Simulation summary

According to DFT (r2SCAN), a neutral vacant mercury site in BaHgSnS₄ in Ama2 (28 atoms per supercell) has a net spin moment of the cell of 1.917 μB and a largest spin moment on one atom of 0.382 μB.